Relaxed structures from a DFT study of Ta on Al's site in GaAlAs2 (P-4m2)

They can include metastable forms and reference structures, such as a clean host or a free molecule. Learned potentials proposed many of the starting structures, and made any amorphous part.

A periodic cell (Al11As24Ga12Ta, charge -2), relaxed in r2SCAN with forces of up to 0.15 eV/Å left:
48
Lattice="-4.0142 -8.0284 -5.6691 4.0142 -8.0284 5.6691 -8.0284 4.0142 5.6691" pbc="T T T"
Ta -2.617 -6.002 -3.331
Al -2.077 -10.132 -2.728
Al -6.206 -6.052 -2.748
As -2.068 -7.942 -1.554
As -2.051 -4.091 -1.555
As -6.081 -8.061 -1.377
As -5.975 -4.008 -1.449
As -1.84 -12.069 -1.297
Ga -0.096 -7.962 -0.062
Ga -0.09 -4.062 -0.058
Ga -7.978 -3.987 -0.07
Ga -3.988 -8.033 -0.012
Ga -3.961 -4.002 -0.023
Ga -11.192 -4.036 0.657
As -0.661 -14.06 1.058
As -8.197 -1.991 1.33
As -4.029 -10.06 1.39
As -0.002 -9.922 1.405
As -8.122 -5.992 1.409
As -4.039 -6.004 1.402
As 0.012 -6.008 1.413
As -4.076 -1.983 1.39
As -0.028 -2.122 1.45
Al -6.041 -10.034 2.807
Al -2.003 -10.037 2.787
Al -6.076 -5.991 2.78
Al -2.006 -6.005 2.799
Al -6.149 -2.004 2.756
Al -2.059 -2.014 2.825
Al 1.933 -9.931 2.918
Al 1.966 -6.029 2.956
As -5.978 -12.062 4.175
As -5.957 -7.992 4.15
As -1.921 -8.019 4.189
As -6.084 -3.991 4.203
As -2.038 -4.019 4.248
As -6.089 -0.014 4.209
As 2.203 -8.016 4.37
Ga -3.929 -8.042 5.57
Ga 0.113 -8.012 5.599
Ga 0.068 -4.038 5.602
Ga -4.064 -4.018 5.666
Ga -4.093 -0.009 5.695
Ga -7.161 -8.01 6.292
As -4.125 -6.046 7.064
As -0.121 -6.035 7.08
As -4.086 -2.019 7.114
Al -2.117 -6.034 8.463
